Computed values

Compound & Symmetry & System & Theory & Remark & Surface energy per unit area [J/m2] \\
\hline
Ti2GaN & R3m & (11-20) surface, 8.9 Å film & HSE & doubtful: it includes the strain energy of another functional's geometry & 2.24 \\
NaRuBi$_{2}$O$_{6}$(001) surface & No. 14 & 8.0 Å slab & SevenNet-l3i5 (machine-learned potential) & not the ground state & 0.56 \\
Zr$_{2}$Pt$_{2}$Ga(010) surface & No. 15 & 8.4 Å slab & HSE12 & doubtful: it includes the strain energy of another functional's geometry & 1.89 \\
BeZnSn$_{2}$As$_{4}$(100) surface & No. 82 & 14.3 Å slab & r²SCAN & - & 0.87 \\
Hf$_{3}$ZrC$_{2}$N$_{2}$(010) surface & No. 12 & 8.1 Å slab & PET-OMAD-S (machine-learned potential) & - & 3.28 \\
GaAlS$_{2}$Se(010) surface & No. 8 & 11.2 Å slab & GGA-PBEsol & - & 0.39 \\
ScHfZn$_{2}$(110) surface & No. 123 & 4.6 Å slab & r2SCAN+SOC & doubtful: it includes the strain energy of another functional's geometry & 1.69 \\
Co4Pt5Ni & P4/mmm & (110) surface, 3.8 Å film & HSE & doubtful: it includes the strain energy of another functional's geometry & 1.91 \\
BaGaAl(100) surface & No. 129 & 8.9 Å slab & optB88-vdW & doubtful: it includes the strain energy of another functional's geometry & 0.77 \\
Ag$_{4}$Al$_{3}$(100) surface & No. 71 & 7.6 Å slab & LDA & doubtful: it includes the strain energy of another functional's geometry & 1.24 \\
(100)-oriented SnCuAg$_{2}$Se$_{4}$ surface & I-42m, No. 121 & 5.7 Å thick film & HSE & doubtful: it includes the strain energy of another functional's geometry & 0.46 \\
Ca$_{4}$PdAu$_{2}$Ag(11$\bar{2}$0) surface & No. 166 & 10.1 Å slab & PET-OMat-S (machine-learned potential) & - & 0.50 \\